At the r²SCAN+rVV10 level, Cs2PbAt2Cl2 in I4/mmm shows an in-plane (ab) electron effective mass of 0.29 m_e and an electron mass parallel to the c-axis of 2.2 m_e.

According to r²SCAN+rVV10, C12H22Cl2MgN10O6 in P-1 has an effective electron mass in the b direction of 4.3 m_e, a CB effective mass m_e* at 4° from the a* direction of 20 m_e and an electron effective mass m_e* at 6° from c of 49 m_e.

According to DFT-r2SCAN, Tl2Pb2TeO6 in C2/m has an effective electron mass in the b direction of 0.57 m_e, an effective electron mass at 18° to the ab-plane normal of 0.77 m_e and an effective mass of electrons at an angle of 18° to the crystallographic a axis of 0.81 m_e.

At the DFT-r2SCAN level, La4Si2O7Se3 in I4_1/amd shows an in-plane (ab) electron effective mass of 6.8 m_e and an electron mass parallel to the c-axis of 1.8 m_e.

According to DFT-r2SCAN, Fr3Na(O2)4 in I-42m has an in-plane (ab) electron effective mass of 13 m_e and an electron mass parallel to the c-axis of 13 m_e.

At the r²SCAN+rVV10 level, CsRbNaAs in P6_3mc shows an in-plane (ab) electron effective mass of 0.16 m_e and an electron mass parallel to the c-axis of 0.22 m_e.

According to r²SCAN+U+rVV10, FrMoCl6 in C2/c has an effective electron mass in the b direction of 3.3 m_e, an effective mass of electrons at an angle of 7° to the crystallographic a axis of 4.6 m_e and an effective electron mass at 7° to the ab-plane normal of 8.7 m_e.

At the DFT-r2SCAN level, CuGa2O(SeO3)3 in Pmna shows an electron effective mass along a of 5.8 m_e.

According to DFT-r2SCAN, ZnInON in Pmc2_1 has an electron mass parallel to the c-axis of 0.084 m_e, an effective electron mass in the b direction of 0.092 m_e and an electron effective mass along a of 0.11 m_e.

At the r²SCAN+U level, MgMn3TiO8 in Cm shows an electron effective mass m_e* at 3° from c of 2.2 m_e, a CB effective mass m_e* at 3° from the a* direction of 4.2 m_e and an effective electron mass in the b direction of 6.6 m_e.

According to DFT-r2SCAN, Ac2AsH2I in P-3m1 has an in-plane (ab) electron effective mass of 0.63 m_e and an electron mass parallel to the c-axis of 0.32 m_e.

According to r²SCAN+U, Sr2ScMoO6 in P2_1/c has an effective electron mass in the b direction of 0.58 m_e, an electron effective mass along a of 0.62 m_e and an effective electron mass along c* of 28 m_e.